compound  symmetry  case  functional  remark  result
rock-salt magnesium monoxide  -  Co_Mg defect, global-minimum configuration found for each charge state  DD-r²SCAN  the supercell may bias an open shell's anisotropy; not checked against measurements  dE_f/dε_∥ ((001) biaxial strain, tension positive, charge state -1, E_F = E_VBM) -57 meV/%; dE^f/dε under [110] uniaxial tension, charge state -1, E_F = E_V -27 meV/%
beta-Si3N4  P63/m  interstitial Ti, in its lowest form at each charge  hybrid DFT (HSE06)  the supercell may bias an open shell's anisotropy; not checked against measurements  dE_f/dε_∥ ((001) biaxial strain, tension positive, charge state +1, E_F = E_VBM) -74 meV/%; dE^f/dε under [100] uniaxial tension, charge state +1, E_F = E_V -21 meV/%
ferroelectric orthorhombic hafnium dioxide  -  V_O-V_Hf, global-minimum configuration found for each charge state  DD-r²SCAN  the supercell may bias an open shell's anisotropy; a doubtful electronic state; not checked against measurements  dE_f/dε_∥ ((001) biaxial strain, tension positive, charge state -3, E_F = E_VBM) -77 meV/%; dE^f/dε under [100] uniaxial tension, charge state -3, E_F = E_V 31 meV/%
alpha-aluminium oxide  R-3c, rhombohedral  V_Al-Si_Al, global-minimum configuration found for each charge state  DFT (r2SCAN)  the supercell may bias an open shell's anisotropy; not checked against measurements  dE_f/dε_∥ ((001) biaxial strain, tension positive, charge state -1, E_F = E_VBM) 36 meV/%; lowest slope of formation energy vs. tensile strain among defect orientations, uniaxial stress along [100], charge -1, Fermi level at the valence band maximum 4 meV/%; maximum strain derivative of the defect formation energy over orientations, uniaxial tension along [100], charge state -1, Fermi level at the VBM 25 meV/%
InGaZnO4 (indium gallium zinc oxide)  P2/m, monoclinic  Rh_Ga defect, cation-ordered cell, minimum-energy defect configuration for every charge state  hybrid DFT (HSE06)  the supercell may bias an open shell's anisotropy; not checked against measurements  slope of the defect formation energy versus biaxial strain in the (001) plane (tensile positive) for charge state 0 -86 meV/%; slope of defect formation energy vs. axial tensile strain, uniaxial stress in the [100] direction, q = 0 -22 meV/%
α-quartz silicon(IV) oxide  -  Pd_Si defect, global-minimum configuration found for each charge state  HSEsol  the spin is unsure; the supercell may bias an open shell's anisotropy; not checked against measurements  slope of the defect formation energy versus biaxial strain in the (001) plane (tensile positive) for charge state 0 34 meV/%; dE_f/dε for uniaxial stress ∥ [100] (ε > 0 in tension, q = 0, min. over orientations) -27 meV/%; strain derivative of the defect formation energy for uniaxial stress along [100] (tensile strain positive), charge state 0, maximum over defect orientations 39 meV/%